Calculated properties

We ran DD-PBE0 on HSE06 geometries on Pd on Al's site in α-Al2O3 in R-3c (charge -2, spin 1/2, about C1 symmetry, nucleus: O with 3 Al at 1.77 to 1.88 Å and 1 Pd at 2.43 Å, 2.43 Å from the atom with the most spin) and found that its a_iso(¹⁷O) is -3.07 MHz, its ¹⁷O anisotropic HFCC A_aniso (A∥ = A_iso + 2A_aniso) is -1.80 MHz, its oxygen-17 quadrupole coupling constant (QCC) is 3.29 MHz and its ∫(ρ↑ − ρ↓) dV over the atom's Voronoi cell is 0.006 electrons.